Simulation summary

Crystal & Space group & Case & Method & Result \\
\hline
wurtzite AlN & - & point defect Al$_{i}$, charge 0, Cs symmetry, atom: the defect's Al, with 3 N and 6 Al as neighbours & r2SCAN meta-GGA & Einstein frequency along the stiffest axis (all other atoms fixed) 561 cm⁻¹; Einstein-oscillator wavenumber ν̃_E for one atom vibrating along its second-stiffest axis in an otherwise rigid lattice 436 cm⁻¹; lowest vibrational wavenumber from the single-atom partial Hessian (all other atoms frozen) 398 cm⁻¹; highest local vibrational mode (LVM) frequency with only this atom allowed to move (72-site supercell, single-k-point sampling) 560 cm⁻¹ \\
wurtzite GaN & P63mc & Mn on Ga's site next to Si on Ga's site, charge +1, Cs symmetry, atom: the defect's Si, with 4 N as neighbours & r2SCAN meta-GGA & Einstein frequency along the stiffest axis (all other atoms fixed) 549 cm⁻¹; Einstein-oscillator wavenumber ν̃_E for one atom vibrating along its second-stiffest axis in an otherwise rigid lattice 542 cm⁻¹; lowest vibrational wavenumber from the single-atom partial Hessian (all other atoms frozen) 531 cm⁻¹ \\